{"formula": "As2Se3", "case": "sheet", "xc": "HSE06@PBE", "theoretical bandgap energy [eV]": 2.10}
{"formula": "ordered Sn0.5Ge0.5", "sg": "Pmna", "case": "+1% (001) biaxial strain", "xc": "GGA-PBEsol", "theoretical bandgap energy [eV]": 0.00}
{"formula": "θ-Al2O3", "case": "-1.6% (001) biaxial strain", "xc": "HSE06@PBE", "theoretical bandgap energy [eV]": 6.63, "measured": "unstrained Al2O3 (θ, C2/m): band gap = 7.4 eV"}
{"formula": "BiO6Sc2Ti", "sg": "R32", "xc": "SCAN", "theoretical bandgap energy [eV]": 0.00}
{"formula": "KLaO6Ti2", "sg": "Amm2", "xc": "GGA-PBE", "theoretical bandgap energy [eV]": 2.11}
{"formula": "orthorhombic PtSi", "sg": "Pnma", "case": "-1% (001) biaxial strain", "xc": "GGA-PBEsol", "theoretical bandgap energy [eV]": 0.00, "measured": "unstrained PtSi (B31, Pnma): band gap = 0 eV (a metal, no gap)"}
{"formula": "NiO", "sg": "Fm-3m", "case": "+1.2% (001) biaxial strain", "xc": "GGA-PBE", "remark": "not the ground state", "theoretical bandgap energy [eV]": 0.00, "measured": "unstrained NiO (NaCl type, Fm-3m): band gap = 4.0 eV (approximate experimental value)"}
{"formula": "HfS6SnZr", "sg": "P3m1", "case": "cell parameters taken from HfZrSnSe6", "xc": "r2SCAN+D3(BJ)", "theoretical bandgap energy [eV]": 1.44}
{"formula": "ordered Sn0.5Ge0.5N", "sg": "Ima2", "xc": "LDA", "theoretical bandgap energy [eV]": 0.76}
{"formula": "AgTlSe2", "sg": "R3m", "xc": "vdW-DF-cx", "theoretical bandgap energy [eV]": 0.00, "measured": "AgTlSe2 (phase not stated): band gap = 0.72 eV"}
{"formula": "delta′-NbN", "sg": "P63/mmc", "case": "+2.4% uniaxial strain along [0001]", "xc": "GGA-PBEsol", "theoretical bandgap energy [eV]": 0.00, "measured": "unstrained NbN (δ, cubic, Fm-3m): band gap = 0 eV (a metal, no gap)"}
{"formula": "Cl2Pb", "case": "sheet", "xc": "HSE", "theoretical bandgap energy [eV]": 4.05}
{"formula": "ordered Mg0.5Zn0.5O", "sg": "R-3m", "case": "uniaxial strain ε = -2% along [0001]", "xc": "LDA", "theoretical bandgap energy [eV]": 3.00, "measured": "Mg0.5Zn0.5O (alloy): band gap = 4.5 eV (film, metastable solid solution)"}
{"formula": "HfO4Si", "sg": "F-43m", "xc": "r²SCAN", "theoretical bandgap energy [eV]": 5.34, "measured": "HfO4Si (amorphous): band gap = 6.0 eV"}
{"formula": "CdCl3K", "sg": "Pm-3m", "xc": "GW (G0W0@PBE)", "theoretical bandgap energy [eV]": 3.58}
{"formula": "AlGaO6Sc2", "sg": "R3", "xc": "HSE", "theoretical bandgap energy [eV]": 6.61}
{"formula": "Al3AsBi2", "sg": "P3m1", "case": "on the lattice of Al3AsSb2", "xc": "r²SCAN", "theoretical bandgap energy [eV]": 0.19}
{"formula": "Ga", "sg": "Cmce", "case": "uniaxially strained by -2.4% along [010], zero transverse strain", "xc": "GGA-PBEsol", "theoretical bandgap energy [eV]": 0.00, "measured": "unstrained Ga (Cmce): band gap = 0 eV (a metal, no gap)"}
{"formula": "BiCs2F6Rb", "sg": "Fm-3m", "xc": "PBE0@PBE", "theoretical bandgap energy [eV]": 6.88}
{"formula": "RuBiFe2O6", "sg": "R3", "xc": "HSE", "remark": "doubtful", "theoretical bandgap energy [eV]": 0.00}
{"formula": "CsGeI6Rb", "sg": "F-43m", "xc": "r²SCAN", "theoretical bandgap energy [eV]": 0.00}
{"formula": "GeO12Si2Sn3", "sg": "P2", "case": "under 10 GPa", "xc": "HSE06@PBE", "theoretical bandgap energy [eV]": 3.69}
{"formula": "As2BaCoFe", "sg": "I-4m2", "case": "+1% (001) biaxial strain", "xc": "GGA-PBE", "theoretical bandgap energy [eV]": 0.00}
{"formula": "CN2Ta4", "sg": "I4/mmm", "xc": "LAK", "theoretical bandgap energy [eV]": 0.00}